Computed values

BiClI₅In₂K in P1 by r2SCAN (remark: doubtful) -> average electron effective mass 1.36 m0
CCrNZr in R3m by HSE06 (remark: not the ground state) -> aggregate shear-wave velocity V_S 5.293 km/s, elastic Debye temperature θ_D 784.3 K
Co₄NiPdY₆ in I4/mmm by r2SCAN (remark: without LO-TO splitting) -> highest optical phonon frequency at Γ 192 cm^-1
AlTaTiW in Pmmm by HSE06 -> density of states within about 0.2 eV of the Fermi energy 0.613 states/eV per atom, average Fermi velocity 3.635 10⁵ m/s
Au₂KRb in P4/mmm by AM05 -> calculated energy band gap 0.00 eV
CdSSe₂TeZn₃ in P1, uniaxial strain ε = +1.6% along [001] by r2SCAN0 -> calculated energy band gap 2.88 eV
Sr3BeN2O in P4/mmm by r2SCAN -> E_form -1.55 eV atom⁻¹
AgH₂K in R3m by r2SCAN+D4 -> E_form 0.23 eV atom⁻¹
Au₂Ni₂SbSn in I4mm by SevenNet-l3i5 (machine-learned potential) -> lowest zone-centre optic mode frequency (negative when imaginary) 49.34 cm^-1
PtRu in R-3m by PET-OMat-S (machine-learned potential) -> lowest zone-centre optic mode frequency (negative when imaginary) 61.84 cm^-1
CaFe₂S₄ in I4/m by MS-PBEl (remark: doubtful: it includes the strain energy of another functional's geometry) -> E_form -0.78 eV atom⁻¹
AgCOsY₂ in P4/mmm by HSE06 (remark: without LO-TO splitting) -> highest optical phonon frequency at Γ 797 cm^-1
BaCdSn in P63mc by WC -> density of states within about 0.2 eV of the Fermi energy 0.079 states/eV per atom, Voigt–Reuss–Hill shear modulus 24.76 GPa, E_Hill 61.45 GPa, C11 88.10 GPa, C12 34.87 GPa, C13 30.14 GPa
Ag₂PdPt₅ in Amm2 by r2SCAN -> bulk modulus B 204 GPa
Li2CoSnS4 in I-42m by r2SCAN -> density ρ 3.180 g/cc, mean nearest-neighbour distance 2.346 Å, lattice parameter along the a axis 5.403 Å, cell parameter along the c axis 11.44 Å, ⟨d_NN⟩ (Li site, 4-fold coordination) 2.411 Å [measured: Li2CoSnS4 (monoclinic, Pc): density 3.139 g/cm³ (calculated from X-ray cell)]
Ta3Fe3Ni3Al2Ga in Imm2 by HSE06 -> density of states within about 0.4 eV of the Fermi energy 0.184 states/eV per atom, spin polarization near the Fermi level 55.43 %, max. atomic spin moment m_s 1.721 Bohr magnetons